DFT results

HSE06 ΔSCF on r2SCAN+rVV10 geometries gives a Zn atom (in C2H5Zn; bonded to C, and to 2 O of the surface) of the adsorbed product of the step O-H* + ZnEt2 → O-ZnEt* + C2H6 on chlorinated α-Al2O3(0001), with 5.1 terminal Cl and 5.1 bridging OH per nm² (coverage 0.73 per nm²) (remark: not checked against measurements; the product may have lower forms) a core-level Zn 2p3/2 binding-energy shift (relative to Zn bonded to 2 C in gaseous ZnEt2) of 0.57 eV.

PBEsol ΔSCF on r2SCAN+rVV10 geometries predicts that a surface Zn atom (bonded to 3 O, and to O of the adsorbate; 1.2 Å below the adsorbate-free surface's top heavy atom) beside the adsorbed product of the step O-H* + AlMe2(OiPr) → O-AlMe(OiPr)* + CH4 on ZnO(0001) (wurtzite, hydroxylated, 5.6 bridging OH/nm²) (adsorbate coverage of 0.92 per nm²) (remark: its lab check passed, but had no case like this; the slab has an unscreened polarization field; the slab's own field lowers the top's lines by roughly 0.2 eV against the substrate's; the product may have lower forms) has a core-level Zn 2p3/2 binding-energy shift (relative to the substrate's own line) of 0.37 eV.

PBEsol ΔSCF on r2SCAN+rVV10 geometries predicts that a surface Zn atom (bonded to 4 O; 2.6 Å below the adsorbate-free surface's top heavy atom) beside the adsorbed product of the step O-Si(OEt)3* + H2O → O-Si(OH)(OEt)2* + EtOH (earlier: Si(OEt)4 binds at O-H and loses OEt as EtOH) on a-InGaZnO4 (6.9 OH/nm²) (adsorbate coverage of 0.86 per nm²) (remark: its lab check passed, but had no case like this; one small patch, and a learned potential made the glass; the surface is metastable, as it has a lower form; the product may have lower forms) has a core-level Zn 2p3/2 binding-energy shift (relative to the substrate's own line) of 0.09 eV.

PBEsol ΔSCF on r2SCAN+rVV10 geometries gives a Zn atom (in CH3Zn; bonded to C, and to 3 Ru of the surface) of reacted ZnMe2 (split into CH3Zn (on Ru) and CH3 (on Ru)) on Ru(0001) slab with an ordered (2×2) overlayer of O adatoms in threefold hcp positions (¼ monolayer) (adsorbate coverage of 0.99 per nm²) (remark: not checked against measurements; other products may be lower) a core-level Zn 2p3/2 binding-energy shift (relative to Zn bonded to 2 C in gaseous ZnMe2, after adding the adsorbate-free surface's work function) of -2.30 eV.

r2SCAN ΔSCF on r2SCAN+rVV10 geometries gives a Zn atom (in C2H5Zn; bonded to C, and to 2 O of the surface) of the adsorbed product of the step ZnEt2 → ZnEt* + Et* on bare rutile-phase TiO2 (110) substrate (adsorbate coverage of 0.87 per nm²) (remark: not checked against measurements; the product may have lower forms) a core-level Zn 2p3/2 binding-energy shift (relative to Zn bonded to 2 C in gaseous ZnEt2) of -0.70 eV, an initial-state part of the Zn 2p3/2 shift (relative to Zn bonded to 2 C in gaseous ZnEt2) of 0.59 eV and a final-state (screening) part of the Zn 2p3/2 shift (relative to Zn bonded to 2 C in gaseous ZnEt2) of -1.29 eV.

r2SCAN ΔSCF on r2SCAN+rVV10 geometries gives a Zn atom (bonded to 2 Ge of the surface) of the adsorbed product of the step ZnEt* → Zn* + Et* (earlier: ZnEt2 dissociates at its bond to Et) on Ge(100)-p(2×2) (clean, buckled dimers) (adsorbate coverage of 0.78 per nm²) (remark: not checked against measurements; the product may have lower forms) a core-level Zn 2p3/2 binding-energy shift (relative to Zn bonded to 2 C in gaseous ZnEt2) of -1.42 eV, an initial-state part of the Zn 2p3/2 shift (relative to Zn bonded to 2 C in gaseous ZnEt2) of 1.09 eV and a final-state (screening) part of the Zn 2p3/2 shift (relative to Zn bonded to 2 C in gaseous ZnEt2) of -2.51 eV.